Computed values

At the PBEsol level, rutile TiO2 (P42/mnm) (remark: doubtful) shows a static dielectric constant of 442.4. When it is measured, the static permittivity is 173 (rutile, single crystal, along the principal crystal axis).